Formula; System; Method; Remark; Adsorption energy (negative if bound) [eV]
Si0.5Ge0.5(100) with OH on each dimer's Si and H on its Ge, on alternate sides of the row, with adsorbed NO; coverage 0.82 per nm², intact; ωB97M-V//r2SCAN+rVV10; "not checked against measurements; one random arrangement of the alloy; at best metastable, as a reacted form is lower in r2SCAN+rVV10"; -0.07